[r²SCAN on r²SCAN+rVV10 geometries] (2×2)-O_hcp/Ru(0001) at θ_O = 0.25, surface Ru atom (bonded to 9 Ru, and to Cl of the adsorbate; 1.2 Å below the adsorbate-free surface's top heavy atom) beside intact adsorbed AlCl3, adsorbate coverage of 0.99 per nm²: ground-state QTAIM charge of Ru = 0.10 e, Ru Bader charge (core-hole state, incl. hole charge) = -0.19 e
[r²SCAN on r²SCAN+rVV10 geometries] clean (110)-oriented RuAl surface, surface Ru atom (bonded to 6 Al and 4 Ru, and to C of the adsorbate; 0.1 Å above the adsorbate-free surface's top heavy atom) beside reacted GaMe3 (split into CH3Ga (on Ru), CH3 (on Ru) and CH3 (on Al and Ru)), adsorbate coverage of 1.00 per nm² (remark: other products may be lower): ground-state QTAIM charge of Ru = -1.54 e, Ru Bader charge (core-hole state, incl. hole charge) = -1.41 e
[DFT (r2SCAN)] titanium monocarbide in Fm-3m, vacancy-mediated migration of ruthenium, substitutional on the C site, paired with V_C: net Bader charge of the Ru atom in the transition state = -0.47 e, μ(Ru) at the transition state = 0.0 μB, V_rel (saddle point) = 20.5 Å3, minimum Ru-C distance at the transition state = 2.06 Å, minimum Ru-Ti distance at the transition state = 2.17 Å